First-principles data

According to transition-state theory on HSE06-D3(BJ)//r2SCAN+rVV10, the reaction Ge2H6 → GeH3* + GeH3* (opening one of the surface's Si-O bonds) on dried amorphous SiO2, with strained, exposed Si and 1.4 free OH per nm² (1.45 nm² cell, gas at 10 Pa) (remark: r2SCAN+rVV10 missed its lab check on sticking probabilities; one patch of a glass that a learned potential made; the slab has a lower form; with estimated vibrations) has a log10 of the forward rate constant from the adsorbed state (s⁻¹) at 250 °C of -2.3. At the transition-state theory on optB88-vdW//r2SCAN+rVV10 level, the reaction Mo(cht)(CO)3 → Mo(cht)(CO)2* + CO* (Mo(cht)(CO)3 = tricarbonyl(cycloheptatriene)molybdenum) on bare W(110) (1.13 nm² cell, gas at 10 Pa) (remark: r2SCAN+rVV10 missed its lab check on sticking probabilities; the adsorbed molecule has a nearly broken bond; with estimated vibrations) shows a log10 of the forward rate constant from the adsorbed state (s⁻¹) at 250 °C of 8.3. At the transition-state theory on rev-vdW-DF2//r2SCAN+rVV10 level, the reaction [CHO2]* + Hf(NMe2)4 → NMe2* + [CHO2]Hf(NMe2)3* (Hf(NMe2)4 = tetrakis(dimethylamido)hafnium) at a full inhibitor layer of HCOOH (bound by HCOOH → CHO2* + ½ H2; 7.6 per nm²), less one molecule per cell, on Ru(0001) (clean surface) (1.57 nm² periodic slab, gas held at 10 Pa) (remark: not checked against measurements; from a constrained structure, not a true saddle; with estimated vibrations) shows a log10 of the forward rate constant from the adsorbed state (s⁻¹) at 250 °C of -5.7. According to transition-state theory on rev-vdW-DF2//r2SCAN+rVV10, the reaction HfCp(NMe2)3 → C11H22HfN3* + H* (by C-H scission; HfCp(NMe2)3 = (cyclopentadienyl)tris(dimethylamido)hafnium) at a full inhibitor layer of butanethiol (bound by BuSH → C4H9S* + ½ H2; 6.1 per nm²) on Cu(111) (clean surface) (1.48 nm² periodic slab, gas held at 10 Pa) (remark: not checked against measurements; a surface atom is drawn up, over an unknown barrier; from a constrained structure, not a true saddle; with estimated vibrations) has a log10 of the forward rate constant from the adsorbed state (s⁻¹) at 250 °C of -27.9.